DFT results

According to TPSSh, KRb2InCl6 [R-3, rhombohedral] has a calculated smallest direct gap of 4.994 eV.

According to mBEEF, AgBiO2 [C2/m, monoclinic] has a volume of 19.1 Å³ per atom.

According to PBEsol, OsPd5 [Cmmm, orthorhombic] has a density of states within about 0.2 eV of the Fermi level of 1.202 states/eV per atom, a shear modulus (Hill average) of 95.42 GPa, a Young's modulus (Hill average) of 252.2 GPa, a Poisson's ratio (Hill average) of 0.321, a longitudinal speed of sound in a polycrystal of 5.106 km/s and a transverse speed of sound in a polycrystal of 2.620 km/s.

According to mBEEF, In2Al2P3Sb [R3m, rhombohedral] has a formation energy of -0.40 eV per atom.

At the PBEsol level, ordered CdS0.2Se0.8 [I-4, tetragonal] shows a mean electron effective mass of 0.06 electron masses.

According to r²SCAN+rVV10, Cd3As2O8 [P-1] (on the lattice of Cu3As2O8) has a calculated band gap of 2.25 eV.

At the r2SCAN level, SrO2 [C2/c, monoclinic] shows a shear modulus (Hill average) of 31.82 GPa, a Young's modulus (Hill average) of 82.93 GPa, a Poisson's ratio (Hill average) of 0.303, a longitudinal speed of sound in a polycrystal of 5.068 km/s, a transverse speed of sound in a polycrystal of 2.694 km/s and an elastic Debye temperature of 362.6 K.

According to v2-sregTM, W3Rh5 [Amm2, orthorhombic] (at a pressure of 4.5 GPa) has a density of states within about 0.2 eV of the Fermi level of 0.785 states/eV per atom.

At the TPSS level, InAlO3 [P2_1/m, monoclinic] (remark: doubtful: it includes the strain energy of another functional's geometry) shows a formation energy of -2.33 eV per atom.

According to PET-MAD-S 1.6 (machine-learned potential), Sr2Zn2BiSbF2 [P4mm, tetragonal] (remark: without LO-TO splitting) has a highest zone-center phonon frequency of 260 cm⁻¹.

At the CAM-B3LYP level, SrGa2P2 [R-3m] shows a volume of 22.6 Å³ per atom.

According to PBEsol, KNa3Pt2H4 [P-4m2, tetragonal] has a shear modulus (Hill average) of 8.40 GPa, a Young's modulus (Hill average) of 22.25 GPa, an elastic constant C11 of 41.47 GPa, an elastic constant C12 of 18.85 GPa and an elastic constant C13 of 12.70 GPa.

According to r2SCAN, Sc4FeRu3In4 [Imm2, orthorhombic] has an elastic Debye temperature of 368.9 K.

At the PET-OMat-S (machine-learned potential) level, Sc4BiSb3Se4 [I4mm] shows a bulk modulus of 53 GPa.

At the PBEsol level, K2PbZnF6 [Fm-3m, cubic] shows a hole mass (harmonic mean over directions) of 0.843 m_e.

According to HSE06, Hf2GaC [R-3m, rhombohedral] has a density of states within about 0.2 eV of the Fermi level of 0.230 states/eV per atom, a mean Fermi velocity of 6.624 10⁵ m/s, a shear modulus (Hill average) of 101.1 GPa, a Young's modulus (Hill average) of 246.0 GPa, an elastic constant C11 of 320.4 GPa and an elastic constant C12 of 68.35 GPa.